Computed values

| crystal | space group | system | method | remark | result |
|---|---|---|---|---|---|
| rhombohedral LaMg$_{3}$Sb$_{3}$ | R$\bar{3}$ | free holes | r2SCAN+SOC | The undoped crystal's own electrons and holes change the coefficient by 10 μV/K or more up to 10¹⁸ per cm³ at 900 K, and the second set's often at heavier doping and lower temperature too. Those values hang on the gap, and on giving electrons and holes the same relaxation time. r2SCAN usually makes a gap too narrow. HSE06 gives these bands a gap of 0.97 eV | Seebeck coefficient at 300 K (doping 1e+18 per cm³) 376 μV/K; Seebeck coefficient at 300 K (doping 1e+19 per cm³) 193 μV/K; Seebeck coefficient at 300 K (doping 1e+20 per cm³) 81 μV/K; Seebeck coefficient at 300 K (doping 1e+21 per cm³) 28 μV/K |
| C20H26O16Zn2 | P-1 | electrons | r2SCAN+SOC | - | Seebeck coefficient at 300 K (doping 1e+18 per cm³) -656 μV/K; Seebeck coefficient at 300 K (doping 1e+19 per cm³) -458 μV/K; Seebeck coefficient at 300 K (doping 1e+20 per cm³) -262 μV/K; Seebeck coefficient at 300 K (doping 1e+21 per cm³) -69 μV/K |
| monoclinic Tl$_{4}$O$_{3}$ | P2$_{1}$/m | electrons in the conduction band | r2SCAN+SOC | The undoped crystal's own electrons and holes change the coefficient by 10 μV/K or more up to 10¹⁸ per cm³ at 900 K, and the second set's often at heavier doping and lower temperature too. Those values hang on the gap, and on giving electrons and holes the same relaxation time. r2SCAN usually makes a gap too narrow. HSE06 gives these bands a gap of 1.19 eV | Seebeck coefficient at 300 K (doping 1e+18 per cm³) -390 μV/K; Seebeck coefficient at 300 K (doping 1e+19 per cm³) -201 μV/K; Seebeck coefficient at 300 K (doping 1e+20 per cm³) -66 μV/K |
| BaMgO2 | P4/nmm | electrons | HSE06+SOC | - | Seebeck coefficient at 300 K (doping 1e+18 per cm³) -415 μV/K; Seebeck coefficient at 300 K (doping 1e+19 per cm³) -223 μV/K; Seebeck coefficient at 300 K (doping 1e+20 per cm³) -75 μV/K |
| cubic Ba$_{6}$HfO$_{8}$ | Fm$\bar{3}$m | electrons in the conduction band | HSE06+SOC | - | Seebeck coefficient at 300 K (doping 1e+18 per cm³) -428 μV/K; Seebeck coefficient at 300 K (doping 1e+19 per cm³) -236 μV/K; Seebeck coefficient at 300 K (doping 1e+20 per cm³) -83 μV/K; Seebeck coefficient at 300 K (doping 1e+21 per cm³) -51 μV/K |
| CaSc2S4 | Pnma | electrons | HSE06+SOC | - | Seebeck coefficient at 300 K (doping 1e+18 per cm³) -452 μV/K; Seebeck coefficient at 300 K (doping 1e+19 per cm³) -258 μV/K; Seebeck coefficient at 300 K (doping 1e+20 per cm³) -96 μV/K; Seebeck coefficient at 300 K (doping 1e+21 per cm³) -35 μV/K |
| tetragonal LTB | I4$_{1}$cd | electrons in the conduction band | HSE06+SOC | - | Seebeck coefficient at 300 K (doping 1e+18 per cm³) -443 μV/K; Seebeck coefficient at 300 K (doping 1e+19 per cm³) -250 μV/K; Seebeck coefficient at 300 K (doping 1e+20 per cm³) -90 μV/K; Seebeck coefficient at 300 K (doping 1e+21 per cm³) -23 μV/K |
| Be3N2 | Ia-3 | electrons | HSE06+SOC | - | Seebeck coefficient at 300 K (doping 1e+18 per cm³) -424 μV/K; Seebeck coefficient at 300 K (doping 1e+19 per cm³) -232 μV/K; Seebeck coefficient at 300 K (doping 1e+20 per cm³) -80 μV/K |